First-principles data

* single P_Ru defect on a site 0.8 Å under the stepped (10-15) surface of Ru: RPBE on rescaled rev-vdW-DF2 geometries (remark: the same calculation in rev-vdW-DF2 missed its lab check on pure metals) formation energy of substitutional P at the Ru site relative to PH3(g) − 3/2 H2(g) and Ru(s) -1.01 eV, energy of the impurity at this site relative to the same kind of site 3.9 Å deep (negative means more stable here) -1.68 eV
* single N_Si defect 4.4 Å beneath the Si-terminated t-WSi2(112) surface, N relaxes off the site: RPBE on rescaled rev-vdW-DF2 geometries (remark: the same calculation in rev-vdW-DF2 missed its lab check on pure metals) formation energy of substitutional N at the Si site relative to NH3(g) − 3/2 H2(g) and Si(s) 4.40 eV
* Mo-substituted ScSi(010) (Sc-terminated, one Sc → Mo, site depth 2.6 Å), axes c < a < b: r²SCAN+rVV10 on rescaled rev-vdW-DF2 geometries (remark: the same calculation in rev-vdW-DF2 missed its lab check on pure metals; run without spin, though it may be magnetic) Mo-for-Sc substitution energy vs. solid molybdenum and scandium 1.84 eV
* Ru in place of one Si atom 4.2 Å below the Ru/Si-terminated CsCl-type RuSi(110) surface: rev-vdW-DF2 (remark: this method missed its lab check on pure metals) Ru-for-Si substitution energy vs. solid ruthenium and silicon 2.91 eV
* Al in place of one Si atom 3.3 Å below the Ni/Si-terminated NiSi(010) surface, axes b < a < c: RPBE on rescaled rev-vdW-DF2 geometries (remark: the same calculation in rev-vdW-DF2 missed its lab check on pure metals; run without spin, though it may be magnetic) Al-for-Si substitution energy vs. solid aluminum and silicon -0.11 eV, energy of the impurity at this site relative to the same kind of site 5.0 Å deep (negative means more stable here) -0.08 eV
* Ni-substituted NiSi2(111) (Si-terminated, one Si → Ni, site depth 1.4 Å): r²SCAN+rVV10 on rescaled rev-vdW-DF2 geometries (remark: the same calculation in rev-vdW-DF2 missed its lab check on pure metals) substitution energy relative to bulk Si and ferromagnetic bulk Ni 0.06 eV, energy of the impurity at this site relative to the same kind of site 4.6 Å deep (negative means more stable here) 0.40 eV
* phosphorus incorporated at one Al lattice site 4.7 Å beneath the Al-terminated (001) surface of CuAl2 (θ): BEEF-vdW on rescaled rev-vdW-DF2 geometries (remark: the same calculation in rev-vdW-DF2 missed its lab check on pure metals) formation energy of substitutional P at the Al site relative to PH3(g) − 3/2 H2(g) and Al(s) 0.51 eV
* As substituting for one Mo atom at a depth of 1.7 Å in Si-terminated hexagonal MoSi2(10-11), As relaxes off the site: BEEF-vdW on rescaled rev-vdW-DF2 geometries (remark: the same calculation in rev-vdW-DF2 missed its lab check on pure metals; metastable, as the impurity lies lower away from the site) formation energy of substitutional As at the Mo site relative to AsH3(g) − 3/2 H2(g) and Mo(s) 1.31 eV, energy of the impurity at this site relative to the same kind of site 4.6 Å deep (negative means more stable here) -2.89 eV
* TiSi2(111) (Strukturbericht C54, Si termination) with N on one top-plane Si site, axes a < b < c, N relaxes off the site: rev-vdW-DF2 (remark: this method missed its lab check on pure metals; the clean surface is partly reconstructed) formation energy of substitutional N at the Si site relative to NH3(g) − 3/2 H2(g) and Si(s) 0.36 eV
* TaSi2(10-12) slab with one Ag atom substituted at the Ta site 1.2 Å below its Si-terminated surface, Ag relaxes off the site: r²SCAN+rVV10 on rescaled rev-vdW-DF2 geometries (remark: the same calculation in rev-vdW-DF2 missed its lab check on pure metals) Ag-for-Ta substitution energy vs. solid silver and tantalum 2.13 eV, energy of the impurity at this site relative to the same kind of site 4.2 Å deep (negative means more stable here) -1.93 eV
* Ta_Mo defect 4.6 Å below the Mo(100) surface: rev-vdW-DF2 (remark: this method missed its lab check on pure metals) Ta-for-Mo substitution energy vs. solid tantalum and molybdenum -0.32 eV
* TiSi(210) slab with one F atom substituted at the Si site 0.7 Å below its Si/Ti-terminated surface, axes b < c < a, F relaxes off the site: rev-vdW-DF2 (remark: this method missed its lab check on pure metals) incorporation energy of F in place of Si (F supplied by gaseous HF minus ½ H2, displaced atom going to crystalline Si) 0.42 eV, energy of the impurity at this site relative to the same kind of site 5.0 Å deep (negative means more stable here) -0.99 eV
* one Cu atom filling a single Ir vacancy 0.3 Å beneath the Al/Ir-terminated (110) facet of IrAl: RPBE on rescaled rev-vdW-DF2 geometries (remark: the same calculation in rev-vdW-DF2 missed its lab check on pure metals) Cu-for-Ir substitution energy vs. solid copper and iridium 0.74 eV, energy of the impurity at this site relative to the same kind of site 4.4 Å deep (negative means more stable here) -0.73 eV
* Ag-substituted W(110) (one host atom replaced in the top layer): BEEF-vdW on rescaled rev-vdW-DF2 geometries (remark: the same calculation in rev-vdW-DF2 missed its lab check on pure metals) Ag-for-W substitution energy vs. solid silver and tungsten 0.52 eV, energy of the impurity at this site relative to the same kind of site 4.4 Å deep (negative means more stable here) -2.08 eV
* Al/Co-terminated (110) face of CoAl with one antimony atom substituted at a top-layer aluminum site: r²SCAN+rVV10 on rescaled rev-vdW-DF2 geometries (remark: the same calculation in rev-vdW-DF2 missed its lab check on pure metals; the slab may have a lower magnetic state) formation energy of substitutional Sb at the Al site relative to SbH3(g) − 3/2 H2(g) and Al(s) -1.76 eV, energy of the impurity at this site relative to the same kind of site 4.1 Å deep (negative means more stable here) -2.75 eV
* CoSi2(111) slab with one Hf atom substituted at the Co site 3.8 Å below its Si-terminated surface, Hf relaxes off the site: r²SCAN+rVV10 on rescaled rev-vdW-DF2 geometries (remark: the same calculation in rev-vdW-DF2 missed its lab check on pure metals; the thin clean slab is slightly more stable with its upper planes slid; a host atom moved far off its site) substitution energy ΔE_sub (Hf source: solid Hf, Co sink: bulk ferromagnetic Co) 1.89 eV
* substitutional Br (Si site, 4.2 Å deep) in Si-terminated RhSi(011) (MnP prototype), axes b < a < c: rev-vdW-DF2 (remark: this method missed its lab check on pure metals; a whole plane shifted sideways, so it may depend on the slab's size) incorporation energy of Br in place of Si (Br supplied by gaseous HBr minus ½ H2, displaced atom going to crystalline Si) 3.13 eV
* S-substituted NbSi2(10-12) (Si-terminated, one Si → S, site depth 4.1 Å): rev-vdW-DF2 (remark: this method missed its lab check on pure metals) substitution energy of S for Si (S referenced to gas-phase H2S minus H2, Si to solid Si) 0.19 eV
* Ru_Rh defect 5.2 Å below the Rh(110) surface: r²SCAN+rVV10 on rescaled rev-vdW-DF2 geometries (remark: the same calculation in rev-vdW-DF2 missed its lab check on pure metals) Ru-for-Rh substitution energy vs. solid ruthenium and rhodium 0.04 eV
* Sb_Ir defect 3.8 Å below the Ir(100) surface: rev-vdW-DF2 (remark: this method missed its lab check on pure metals; the real surface reconstructs, unlike this one) formation energy of substitutional Sb at the Ir site relative to SbH3(g) − 3/2 H2(g) and Ir(s) -0.13 eV
* one In atom filling a single Si vacancy in the top atomic layer of the Si-terminated (011) facet of IrSi, axes b < a < c: r²SCAN+rVV10 on rescaled rev-vdW-DF2 geometries (remark: the same calculation in rev-vdW-DF2 missed its lab check on pure metals) formation energy of substitutional In at the Si site relative to InH3(g) − 3/2 H2(g) and Si(s) -1.42 eV
* CoSi(100) slab with one Pt atom substituted at the Co site 0.1 Å below its Co/Si-terminated surface: RPBE on rescaled rev-vdW-DF2 geometries (remark: the same calculation in rev-vdW-DF2 missed its lab check on pure metals; the clean slab may be magnetic) substitution energy ΔE_sub (Pt source: solid Pt, Co sink: bulk ferromagnetic Co) -0.78 eV
* Rh on Ta's site in amorphous Ta50N32O18, mean over sites: DFT-r2SCAN (remark: not checked against measurements; a learned potential made the glass) substitutional formation energy referenced to bulk Rh and bulk Ta 0.74 eV
* B in place of one Cu atom in the top plane of the Cu(100) surface: r²SCAN+rVV10 on rescaled rev-vdW-DF2 geometries (remark: the same calculation in rev-vdW-DF2 missed its lab check on pure metals) formation energy of substitutional B at the Cu site relative to BH3(g) − 3/2 H2(g) and Cu(s) 0.12 eV, energy of the impurity at this site relative to the same kind of site 5.4 Å deep (negative means more stable here) -0.66 eV
* Cl-substituted PtSi(011) (Si-terminated, one Si → Cl, site depth 3.1 Å), axes b < a < c: r²SCAN+rVV10 on rescaled rev-vdW-DF2 geometries (remark: the same calculation in rev-vdW-DF2 missed its lab check on pure metals) incorporation energy of Cl in place of Si (Cl supplied by gaseous HCl minus ½ H2, displaced atom going to crystalline Si) 3.33 eV, energy of the impurity at this site relative to the same kind of site 5.1 Å deep (negative means more stable here) 0.13 eV
* Al/Sc-terminated (111) face of Al3Sc with one fluorine atom substituted at a top-layer aluminum site, F relaxes off the site: r²SCAN+rVV10 on rescaled rev-vdW-DF2 geometries (remark: the same calculation in rev-vdW-DF2 missed its lab check on pure metals) incorporation energy of F in place of Al (F supplied by gaseous HF minus ½ H2, displaced atom going to crystalline Al) -1.29 eV, energy of the impurity at this site relative to the same kind of site 4.9 Å deep (negative means more stable here) -2.22 eV
* NiAl(110) slab with one Ge atom substituted at the Al site 4.2 Å below its Al/Ni-terminated surface: rev-vdW-DF2 (remark: this method missed its lab check on pure metals) Ge-for-Al substitution energy vs. solid germanium and aluminum 1.08 eV
* Ti-substituted Pd(100) (one host atom replaced in the top layer): BEEF-vdW on rescaled rev-vdW-DF2 geometries (remark: the same calculation in rev-vdW-DF2 missed its lab check on pure metals) Ti-for-Pd substitution energy vs. solid titanium and palladium -2.41 eV, energy of the impurity at this site relative to the same kind of site 3.9 Å deep (negative means more stable here) 0.75 eV
* titanium incorporated substitutionally at one lattice site 1.7 Å into ferromagnetic nickel from its (100) surface: BEEF-vdW on rescaled rev-vdW-DF2 geometries (remark: the same calculation in rev-vdW-DF2 missed its lab check on pure metals) substitution energy ΔE_sub (Ti source: solid Ti, Ni sink: bulk ferromagnetic Ni) -1.62 eV, energy of the impurity at this site relative to the same kind of site 5.2 Å deep (negative means more stable here) -0.16 eV
* Ge-substituted Al3Ti(110) (Al-terminated, one Al → Ge, site depth 1.1 Å): RPBE on rescaled rev-vdW-DF2 geometries (remark: the same calculation in rev-vdW-DF2 missed its lab check on pure metals) Ge-for-Al substitution energy vs. solid germanium and aluminum -0.18 eV, energy of the impurity at this site relative to the same kind of site 4.0 Å deep (negative means more stable here) -0.04 eV
* RuAl(100) slab with one C atom substituted at the Ru site 4.3 Å below its Al-terminated surface, C relaxes off the site: BEEF-vdW on rescaled rev-vdW-DF2 geometries (remark: the same calculation in rev-vdW-DF2 missed its lab check on pure metals) substitutional defect formation energy (μ_C from gaseous CH4 minus 2 H2, μ_Ru from bulk solid Ru) 4.19 eV